Simulation summary

formula & system & theory & remark & mean optical permittivity \\
\hline
Y-doped, O-deficient tetragonal HfO$_{2}$ (P42/nmc) with Y on 6.25% of cation sites and compensating vacancies on 1.56% of O sites & clamped to the polar phase's (111) plane at +3% biaxial strain, in its own lowest orientation, one quasi-random Hf30Y2O63 cell & PBEsol & not checked against measurements; the tetragonal cell is distorted, and is tetragonal only on average & 5.01 \\
Sc-doped, O-deficient tetragonal HfO$_{2}$ (P42/nmc) with Sc on 6.25% of cation sites and compensating vacancies on 1.56% of O sites & clamped to the polar phase's (111) plane at 0% biaxial strain, in its own lowest orientation, one quasi-random Hf30Sc2O63 cell & PBEsol & not checked against measurements; the tetragonal cell is distorted, and is tetragonal only on average & 5.10 \\
P42/nmc-phase Hf$_{0.5}$Zr$_{0.5}$O$_{2}$ with 6.25% Si cation substitution and uncompensated vacancies on 3.12% of the O sites & stress-free, one quasi-random Hf15Zr15Si2O62 cell & HSE06 & not checked against measurements; the tetragonal cell is distorted, and is tetragonal only on average & 4.76 \\
monoclinic ZrO$_{2}$ of space group P21/c doped with Gd (3.12% of cation sites) and Sc (3.12% of cation sites), compensated by vacancies on 1.56% of O sites & stress-free, one quasi-random Zr30GdScO63 cell & HSE06 & not checked against measurements & 4.45 \\
Er-doped, O-deficient tetragonal HfO$_{2}$ (P42/nmc) with Er on 6.25% of cation sites and compensating vacancies on 1.56% of O sites & clamped to the polar phase's (001) plane at 0% biaxial strain, in its own lowest orientation, one quasi-random Hf30Er2O63 cell & PBEsol & not checked against measurements; the tetragonal cell is distorted, and is tetragonal only on average & 5.07 \\
tetragonal (P42/nmc) HfO2 with Pb on 3.12% of the cation sites and compensating vacancies on 1.56% of the O sites & stress-free, one quasi-random Hf31PbO63 cell & r2SCAN+rVV10 & not checked against measurements; the tetragonal cell is distorted, and is tetragonal only on average & 4.80 \\
t-phase (P42/nmc) ZrO$_{2}$ with Al and Ga dopants on 6.25% and 6.25% of the cation sites and compensating vacancies on 3.12% of the O sublattice & stress-free, one quasi-random Zr28Al2Ga2O62 cell & PBEsol & not checked against measurements; the tetragonal cell is distorted, and is tetragonal only on average & 5.31 \\
orthorhombic Pca2_1 ZrO$_{2}$ with Al and Ge on 6.25% and 3.12% of the cation sites and compensating V_O on 1.56% of the O sites & stress-free, one quasi-random Zr29Al2GeO63 cell & LDA & not checked against measurements; the polar phase is strongly distorted & 5.34 \\
Al-doped, O-deficient tetragonal ZrO$_{2}$ (P42/nmc) with Al on 6.25% of cation sites and compensating vacancies on 1.56% of O sites & clamped to the polar phase's (111) plane at -1% biaxial strain, in its own lowest orientation, one quasi-random Zr30Al2O63 cell & LDA & not checked against measurements & 5.42 \\
t-phase ZrO$_{2}$ (space group P42/nmc) & clamped to the polar phase's (111) plane at 0% biaxial strain, in its own lowest orientation & LDA & not checked against measurements & 5.58 \\
tetragonal (P42/nmc) ZrO$_{2}$ co-doped with 3.12 at.% Y and 3.12 at.% Nb (cation basis) & stress-free, one quasi-random Zr30YNbO64 cell & HSE06 & not checked against measurements & 4.74 \\
tetragonal (P42/nmc) Hf0.25Zr0.75O2 with Sr on 3.12% of the cation sites and compensating vacancies on 1.56% of the O sites & stress-free, one quasi-random Zr24Hf7SrO63 cell & r2SCAN & not checked against measurements; the tetragonal cell is distorted, and is tetragonal only on average & 4.94 \\
Be-doped monoclinic HfO$_{2}$ (P21/c) with Be on 9.38% of cation sites and charge-compensating vacancies on 4.69% of O sites & stress-free, one quasi-random Hf29Be3O61 cell & r2SCAN+rVV10 & not checked against measurements & 4.34 \\
P21/c monoclinic phase of HfO$_{2}$ with Ge dopants occupying 18.8% of cation sites & stress-free, one quasi-random Hf26Ge6O64 cell & r2SCAN+rVV10 & not checked against measurements; the monoclinic phase is strongly distorted & 4.50 \\
tetragonal (P42/nmc) HfO2 with Mg on 3.12% of the cation sites and compensating vacancies on 1.56% of the O sites & clamped to the polar phase's (111) plane at -2% biaxial strain, in its own lowest orientation, one quasi-random Hf31MgO63 cell & PBEsol & not checked against measurements; the tetragonal cell is distorted, and is tetragonal only on average & 5.06 \\
ZrO$_{2}$:Sc,F (P21/c monoclinic) with 3.12% cation-site Sc and 1.56% anion-site F & stress-free, one quasi-random Zr31ScO63F cell & r2SCAN+rVV10 & not checked against measurements & 4.85 \\